First-principles data

According to ωB97X-D3(BJ), gaseous IrBr⁺ (quartet, cation of: iridium monobromide) has a net Hirshfeld charge on the Ir atom of 0.72 e, a net Hirshfeld charge on the Br atom of 0.28 e, a Hirshfeld spin population on the Ir atom of 2.43 and a Hirshfeld spin population on the Br atom of 0.57. At the r²SCAN+rVV10 level, one Ar atom in amorphous hydrogenated silicon carbonitride (a-SiCN:H) containing 39 at.% hydrogen (Si₃₆N₂₂C₂₈H₅₄ model) (at the minimum-energy site of one simulation cell, centre 2.94 Å from the closest atom of the guest-free glass, closest contact Ar···H = 2.95 Å) (remark: not checked against measurements; the glass is a bond-switching model) shows an E(host + dissolved gas) − E(host) − E(free gas) of -0.26 eV and a ZPE term in the dissolution energy of 0.01 eV.